Calculated properties

According to DFT (PBEsol), TaGe2 [P6222] has a mean density of states in a window of roughly ±0.2 eV centred on EF of 0.365 states/eV per atom.
According to DFT-LDA, a (100) thin film of Ni4WHf (t_film ≈ 8 Å, surface ∥ parent {001}_tet, Pt replacing the outermost Ni) has a mean density of states in a window of roughly ±0.2 eV centred on EF of 0.890 states/eV per atom.
At the PW91 level, the orthorhombic Al2CuAg2 (001) surface [Immm] (t_film = 20.4 Å) (remark: doubtful) shows a mean density of states in a window of roughly ±0.2 eV centred on EF of 0.422 states/eV per atom.
At the DFT (PBEsol) level, the cubic AlCuCo (110) surface [F-43m] (t_film = 7.7 Å) shows a mean density of states in a window of roughly ±0.2 eV centred on EF of 0.805 states/eV per atom, a spin polarisation near the Fermi level of -64.85 % and a largest on-site spin moment of 1.667 Bohr magnetons.
At the DFT-LDA level, monoclinic Al4Ti [C2/m] shows a mean density of states in a window of roughly ±0.2 eV centred on EF of 0.514 states/eV per atom.
According to DFT (PBE), the (10-10) surface of WN [P63/mmc] (7.3 Å film) has a mean density of states in a window of roughly ±0.2 eV centred on EF of 0.445 states/eV per atom.
According to DFT (PBEsol), In [I4/mmm] has a mean density of states in a window of roughly ±0.2 eV centred on EF of 0.442 states/eV per atom and a ⟨vF⟩ of 15.16 10⁵ m/s.
At the r2SCAN meta-GGA level, the orthorhombic MoW3Si8 (010) surface [Cmmm] (t_film = 3.9 Å) shows a mean density of states in a window of roughly ±0.2 eV centred on EF of 0.999 states/eV per atom.
According to DFT (PBE), tetragonal MgBaGe [P4/nmm] has a mean density of states in a window of roughly ±0.2 eV centred on EF of 0.120 states/eV per atom.
At the DFT (PBE) level, the rhombohedral V2CO (11-20) surface [R-3m] (t_film = 7.3 Å) shows a mean density of states in a window of roughly ±0.2 eV centred on EF of 0.840 states/eV per atom.
According to r2SCAN meta-GGA, the CaF2-type NiSi2 (110) surface (t_film = 5.8 Å) has a mean density of states in a window of roughly ±0.2 eV centred on EF of 0.437 states/eV per atom.
At the DFT (PBE) level, Cu shows a mean density of states in a window of roughly ±0.2 eV centred on EF of 0.305 states/eV per atom and a ⟨vF⟩ of 10.88 10⁵ m/s.
At the r2SCAN meta-GGA level, C40 TaSi2 shows a mean density of states in a window of roughly ±0.2 eV centred on EF of 0.341 states/eV per atom.
According to DFT (PBE), the (100) surface of Co2HfSi2 [I4/mmm] (5.6 Å film) has a mean density of states in a window of roughly ±0.2 eV centred on EF of 1.075 states/eV per atom.
At the DFT-LDA level, the trigonal Sn2AuPd2Ag (10-10) surface [P-3m1] (t_film = 8.0 Å) (remark: doubtful: the cells may differ in a second way, such as a distortion that only some of them made, so their differences needn't come from the stated change) shows a mean density of states in a window of roughly ±0.2 eV centred on EF of 0.294 states/eV per atom.
At the DFT-LDA level, an ultrathin sheet of monoclinic TaBiSe4 [Cm] (1-layer) shows a mean density of states in a window of roughly ±0.2 eV centred on EF of 0.270 states/eV per atom.